Q: What does DFT (PBEsol) give for ZrPo (space group P6<sub>3</sub>/mmc) (+1.5% strain along the [1-100] axis, no transverse cell relaxation) (remark: doubtful)?
A: The average v<sub>F</sub> is 3.486 10⁵ m/s.

Q: What does DFT (PBEsol) give for Hf<sub>2</sub>InN (space group R-3m) (remark: doubtful)?
A: The average v<sub>F</sub> is 4.520 10⁵ m/s.

Task: estimate the HSE12s result for Ti<sub>3</sub>Sn (space group Pm-3m) (remark: doubtful).
Answer: average v<sub>F</sub> 2.255 10⁵ m/s

Task: estimate the DFT (PBEsol) result for MgIn<sub>3</sub> (space group Pm-3m) (remark: doubtful).
Answer: average v<sub>F</sub> 12.70 10⁵ m/s

Q: What does r2SCAN meta-GGA give for BaSn<sub>2</sub> (space group P6/mmm) (remark: doubtful)?
A: The average v<sub>F</sub> is 5.997 10⁵ m/s.

Q: What does HSE06 hybrid DFT give for tetra-auricupride (AuCu) (+0.8% uniaxial strain parallel to [110]) (remark: doubtful)?
A: The average v<sub>F</sub> is 11.03 10⁵ m/s.

Q: What does DFT (PBEsol) give for lanthanum monobismuthide (space group P4/mmm) (under 3 GPa) (remark: doubtful)?
A: The average v<sub>F</sub> is 3.734 10⁵ m/s.

Q: What does HSE12s give for YAgCuSn (space group F-43m) (remark: doubtful)?
A: The average v<sub>F</sub> is 9.716 10⁵ m/s.

Task: estimate the optB88-vdW result for hcp tantalum metal (remark: doubtful).
Answer: average v<sub>F</sub> 4.519 10⁵ m/s

Q: What does rev-vdW-DF2 give for simple cubic elemental tin (remark: doubtful)?
A: The average v<sub>F</sub> is 12.96 10⁵ m/s, the elastic stiffness c11 is 103.3 GPa and the elastic stiffness c12 is 10.94 GPa.

Q: What does r²SCAN+SOC give for BaLa<sub>2</sub>Ir (space group R-3m) (+0.5% isotropic strain within the (0001) plane) (remark: doubtful)?
A: The average v<sub>F</sub> is 2.926 10⁵ m/s.

Task: estimate the r²SCAN+rVV10 result for arsenic(II) sulfide (space group P6<sub>3</sub>mc).
Answer: average v<sub>F</sub> 3.931 10⁵ m/s

Q: What does r2SCAN meta-GGA give for L12 TiPt<sub>3</sub> (space group Pm-3m) (-3% uniaxial strain parallel to [110])?
A: The average v<sub>F</sub> is 2.777 10⁵ m/s, the energy relative to the unstrained structure is 15.81 meV atom⁻¹ and the σ (uniaxial, tension positive) is -11.91 GPa.

Task: estimate the TPSS result for ZnBi<sub>2</sub> (space group P-3m1) ([1-100]–[0001] shear strain: +5.4%).
Answer: average v<sub>F</sub> 7.316 10⁵ m/s

Q: What does r²SCAN+D3(BJ)-ATM give for YbPd2Pt (space group P4/mmm) (-1.6% biaxial strain in the (001) plane)?
A: The average v<sub>F</sub> is 0.728 10⁵ m/s, the energy relative to the unstrained structure is 5.483 meV atom⁻¹ and the average in-plane normal stress (+ tensile, − compressive) is -3.134 GPa.

Task: estimate the r²SCAN+rVV10 result for hafnium mononitride (space group P6<sub>3</sub>/mmc) (-0.75% uniaxial strain parallel to [0001]) (remark: doubtful).
Answer: average v<sub>F</sub> 5.159 10⁵ m/s

Task: estimate the DFT (PBEsol) result for CoPt<sub>2</sub> (space group I4/mmm) (at the lattice parameters of CoCu<sub>2</sub>).
Answer: average v<sub>F</sub> 4.670 10⁵ m/s, spin polarization P close to the Fermi level -6.38 % and maximum site-projected spin moment 1.491 μ_B

Q: What does DFT (PBEsol) give for CoPtNi2 (space group P4/mmm) (remark: doubtful)?
A: The average v<sub>F</sub> is 2.521 10⁵ m/s.

Task: estimate the DFT-LDA result for AuAg (space group P2<sub>1</sub>/m) (at the lattice parameters of AuIn) (remark: doubtful).
Answer: average v<sub>F</sub> 10.36 10⁵ m/s

Task: estimate the LAK result for CaAl2 (space group R-3m) (remark: doubtful).
Answer: average v<sub>F</sub> 8.361 10⁵ m/s

Q: What does WC give for LuPo (space group P63/mmc) (remark: doubtful)?
A: The average v<sub>F</sub> is 4.220 10⁵ m/s.

Task: estimate the LAK result for gamma-CuTi-type TiAg (+1.6% uniaxial strain parallel to [110]) (remark: doubtful).
Answer: average v<sub>F</sub> 4.549 10⁵ m/s

Task: estimate the TPSS result for Ni<sub>2</sub>AuZn (space group I4/mmm).
Answer: average v<sub>F</sub> 3.022 10⁵ m/s

Task: estimate the DFT (PBEsol) result for dilithium peroxide (space group P6<sub>3</sub>/mmc) (wurtzite-type initial configuration) (remark: doubtful).
Answer: average v<sub>F</sub> 1.811 10⁵ m/s